Simulation summary

H/InN(0001), with the reaction site excluded from the H coverage, reaction CH3* + H* → CH2* + H2(g) (elimination from an adsorbed fragment; the group's H leaves with the other site's H) at two neighbouring top atoms (In-CH3 and In-H), H-covered to 0.75 monolayer, 1.30 nm² periodic surface cell / r²SCAN+rVV10 / H-H distance at the transition state (a bond that the reaction forms): 0.92 Å / C-H distance at the transition state (a bond that the reaction breaks): 1.57 Å / In-H distance at the transition state (a bond that the reaction breaks): 1.94 Å / lower bound on the transition state's imaginary frequency: 842 cm-1